Formula  Symmetry  System  expt.  Method  Remark  Result
ZrB₁₂  Fm3̄m, cubic  -  -  GGA-PBEsol  -  formation enthalpy -0.23 eV per atom
3C-SiC  F-43m  (110) surface, 6.2 Å film, hydrogen-capped  -  optB88-vdW  -  ionization potential 5.41 eV
tetrataenite (FeNi)  -  (1 1 0) slab, 5.2 Å thick  -  PW91  doubtful: it includes the strain energy of another functional's geometry  surface energy σ 2.33 J/m2
(1 0 0)-oriented α-CdSO₄ surface  -  9.9 Å thick  -  HSE  -  calculated direct gap Eg,dir 4.927 eV
(0 1 0)-oriented Ca₂GaSb surface  Amm2, orthorhombic  9.2 Å thick  -  PBE+D4  -  work function Φ 3.31 eV
ordered Al₀.₅Ga₀.₅As  P4/mmm, tetragonal  -  -  PET-OMat-S (machine-learned potential)  -  volume 19.1 A^3/atom
(0001)-oriented hcp Al surface  P6₃/mmc, hexagonal  7.0 Å thick  Al (fcc, Fm-3m): work function = 4.19 eV  WC  -  work function Φ 3.94 eV
Ga₂InN₃  P3m1, trigonal  neutral Ga vacancy (V_Ga) (site 2 of 2), 24 atoms per supercell, pure elements as reference  -  PET-OMat-S (machine-learned potential)  -  defect formation enthalpy ΔHf 6.48 eV